DFT results

r2SCAN+rVV10 gives iron replacing molybdenum (site 1 of 3) in WMo3S6Te2 [Pm] (on 1 of 6 sublattice sites) a net spin moment of the cell of 2 μB and a largest spin moment on one atom of 2.576 μB.
MS0 gives the (110) surface of CsRbBr2F2 [I4mm] (11.8 Å film) an ionization energy of 6.08 eV.
hybrid DFT (HSE06) predicts that cadmium replacing indium (site 1 of 2) in InGaAs2 [Pmm2] (on 1 of 6 sublattice sites) has a computed widest gap near the Fermi level of 0.376 eV and a computed gap between filled and empty levels of 0.000 eV. As measured, Ga0.5In0.5As (alloy) has a band gap of 0.8 eV (polycrystal, 100 K, direct, n = 5e16 to 2.5e18 cm-3, photoconductivity).
DFT (PBEsol) gives nitrogen replacing selenium in AgIn5S4Se4 [P-42m] (on 1 of 8 sublattice sites) (remark: doubtful: the cell isn't fully relaxed) a substitution energy of 2.96 eV.
DFT (r2SCAN) predicts that Cd2Hg2ZnS5 [Cm] has an energy of formation of -0.61 eV/atom.
HSE12 predicts that the (100) surface of Pb5Se2Te3 [I4/mmm] (4.5 Å film) has a computed band gap of 1.99 eV.
hybrid DFT (HSE06) predicts that Ga2Al2AsSb3 [P1] has a computed widest gap near the Fermi level of 1.014 eV and a computed gap between filled and empty levels of 1.014 eV.
MS1 predicts that SrCaMg5Ag [Pm] has a density of states within about 0.4 eV of the Fermi level of 0.515 states/eV per atom.